Calculated properties

With mBEEF, we obtain for YClI2 (C2/m) a calculated band gap of 3.65 eV. With B1WC, we obtain for GaAlBP3 (P3m1) (at 4 GPa) a calculated band gap of 1.63 eV. Calculations on ZnPbF6 (R-3) (uniaxially strained by +3% along [1-100]) with WC yield a calculated band gap of 2.09 eV. Calculations on ordered Ge0.1Sn0.9 (R3m) (+3% (0001) biaxial strain) with DFT-HSE06 yield a calculated band gap of 0.00 eV. Calculations on CaPd2AgZn2 (P-3m1) with DFT-HSE06 yield a calculated band gap of 0.00 eV. With rMS-RPBEl, we obtain for Be2SiCN4 (I212121) a calculated band gap of 3.82 eV. Calculations on BaCaBiF (P4/nmm) with DFT-HSE06 yield a calculated band gap of 1.54 eV. With DFT-PBEsol, we obtain for BaLaS2F (P4/nmm) (-1% (100) biaxial strain) a calculated band gap of 0.27 eV. With RS-DDH, we obtain for SrMg2P2O8 (P-3) a calculated band gap of 8.98 eV. Measurements on As2S2Se (amorphous) find an optical gap of 1.79 eV (298 K, photon energy where absorption coefficient is about 8 cm-1, optical transmission). With HSE06+D3, we obtain for As2S2Se (R-3m) a calculated band gap of 1.26 eV. Calculations on TiNbGaC (P-3m1) with r2SCAN+rVV10 yield a calculated band gap of 0.00 eV. Experiment gives La2O3 (P-3m1) a band gap of 5.7 eV. With M06-SX, we obtain for La2O3 (P42/mcm) a calculated band gap of 2.40 eV. Calculations on Ag2ZnGeS3Se (Cm) with HSE12s yield a calculated band gap of 1.57 eV. With HISS+SOC, we obtain for Ca2MgY (P4mm) a calculated band gap of 0.00 eV. With GW (G0W0@r2SCAN), we obtain for ordered Sr2Zn0.5Cd0.5Bi2 (Cm) a calculated band gap of 0.46 eV. Calculations on TlSnBr3 (R-3) with DFT-HSE06 yield a calculated band gap of 3.07 eV. With DFT-HSE06, we obtain for BaLaIr2Ge2 (P4mm) (remark: doubtful: it relaxed to a cell whose proportions differ from the given one's by over 8%) a calculated band gap of 0.00 eV. Calculations on NaAcSbH (P-6m2) (+2% strain along [0001], no Poisson relaxation) with DSH+SOC yield a calculated band gap of 1.45 eV. With DFT-HSE06, we obtain for BaSc3Al8 (P3m1) a calculated band gap of 0.00 eV. With DFT-PBEsol, we obtain for ordered In0.2Ga0.8P0.6As0.4 (R3m) (uniaxially strained by +0.5% along [11-20]) a calculated band gap of 0.68 eV. With DFT-HSE06, we obtain for RbO2Cl (Cmcm) a calculated band gap of 4.18 eV. With DFT-r2SCAN, we obtain for LaScMo10 (I4/mmm) a calculated band gap of 0.00 eV. With r2SCAN+SOC, we obtain for W3Ta2C5 (P-6m2) (with the lattice vectors of W3Mo2C5) a calculated band gap of 0.00 eV. Calculations on Sr2MnPbTe4 (P2/m) with PBEsol+DMFT yield a calculated band gap of 2.31 eV.